Compound & Case & Functional & Remark & Result \\
\hline
a free-standing (101) film of 4 cation layers cut from polar orthorhombic (Pca21) ZrO2 & polar axis c, with 3 H2O taken up on each face and 1 × (H⁺ taken off on the positive face and H⁺ added on the negative face) per 37 Å² cell & r2SCAN+rVV10 & not checked against measurements; the bare film is only metastable & ΔE per cell for H$_2$O uptake by the bare film (ΔE < 0 is favorable) -9.626 eV \\
free-standing (010) slab of polar orthorhombic (Pca21) HfO$_2$ with 6 cation layers & polarization along c, NH substituted for O on both surfaces, 1 per surface per 26 Å² cell & HSE06 on r2SCAN+rVV10 geometries & not checked against measurements; the bare film is only metastable & E(products) − E(reactants) per O replaced by NH when the bare slab reacts with NH$_3$ and liberates H$_2$O 1.014 eV \\
free-standing (001) slab of polar orthorhombic (Pca21) Hf$_{0.5}$Zr$_{0.5}$O$_2$ with 6 cation layers & polar axis [001], Hf planes alternating with Zr planes, 1×2 cell, 1 × (O²⁻ adsorbed on the + face, O²⁻ removed from the − face) per 53 Å² cell & HSE06 on r2SCAN+rVV10 geometries & not checked against measurements; it may have no barrier to the lower form; rough, as the bare film leaves this phase; only metastable & energy of the modified slab minus that of the bare slab, per pair of charges added to the faces 3.069 eV \\